Simulation summary

When PbRuTeO6 in No. 149 (+2% isotropic strain within the (0001) plane) is calculated with DFT (LDA), the maximum local spin moment is 1.362 Bohr magnetons.